crystal & symmetry & case & functional & remark & E_form [eV] \\
\hline
TaNiTe2 (tantalum nickel telluride) & #53 & neutral Ta self-interstitial, 32-atom cell, from the pure elements & SOGGA & doubtful: it includes the strain energy of another functional's geometry & 2.00 \\
In2GaAlP4 (indium gallium aluminum phosphide) & #156 & neutral Al on the In site (site 1 of 2), 32-atom cell, from the pure elements & r²SCAN & - & -0.85 \\
Ge7Si2C3 & #8 & neutral vacancy on the Si sublattice (site 2 of 2), 36-atom cell, from the pure elements & PBEsol & - & 1.10 \\
CuTiZrS4 & Imma & neutral Cu vacancy, 28-atom cell, from the pure elements & r2SCAN-L & doubtful: it includes the strain energy of another functional's geometry & 0.14 \\
NbSnPt2S8 (niobium tin platinum sulfide) & #12 & neutral vacancy on the S sublattice (site 3 of 4), 24-atom cell, from the pure elements & r²SCAN & doubtful: it includes the strain energy of another functional's geometry & 2.16 \\
Cs-Na-Bi compound CsNa2Bi & #164 & neutral vacancy on the Bi sublattice, 32-atom cell, from the pure elements & HSE06 & doubtful: it includes the strain energy of another functional's geometry & 2.52 \\
ScHf6N8 (scandium hafnium nitride) & #225 & neutral Sc on the Hf site, 30-atom cell, from the pure elements & rev-vdW-DF2 & doubtful: it includes the strain energy of another functional's geometry & -0.08 \\
Fe-Co-Ni compound Fe2Co5Ni & #139 & neutral vacancy on the Ni sublattice, 32-atom cell, from the pure elements & r²SCAN & - & 1.84 \\
PbSnSSe & #160 & neutral vacancy on the Sn sublattice (next to 6 Se), 32-atom cell, from the pure elements & PBEsol & - & 1.39 \\
ZnV2O4 (zinc vanadium oxide) & #160 & neutral vacancy on the O sublattice (site 4 of 4), 28-atom cell, from the pure elements & r2SCAN+D3(BJ)-ATM & doubtful: it includes the strain energy of another functional's geometry & 5.46 \\
NbCo2Te3 (niobium cobalt telluride) & #11 & neutral vacancy on the Te sublattice (next to 3 Co and 2 Nb), 24-atom cell, from the pure elements & LDA & doubtful: it includes the strain energy of another functional's geometry & 3.18 \\
Ta-Ir-Cu compound TaIrCu4 & #216 & neutral Ta on the Ir site, 24-atom cell, from the pure elements & mBEEF & doubtful: it includes the strain energy of another functional's geometry & 1.50 \\
HfCo2NiSi5 & P3m1 & neutral N interstitial, 36-atom cell, from the pure elements & PET-MAD-S 1.6 (machine-learned potential) & - & -1.47 \\
Pb4SSeTe2 & R-3m & neutral Se vacancy, 32-atom cell, from the pure elements & HSE06 & doubtful: it includes the strain energy of another functional's geometry & 2.52 \\
CaH2O2-II & - & neutral vacancy on the O sublattice (4-fold site), 40-atom cell, from the pure elements & r2SCAN+D3(BJ) & doubtful: it includes the strain energy of another functional's geometry & 4.19 \\
CaBi2ZrO6 (calcium bismuth zirconium oxide) & #146 & neutral vacancy on the O sublattice (4-fold site), 30-atom cell, from the pure elements & SevenNet-0+D3(BJ) (machine-learned potential) & - & 4.57 \\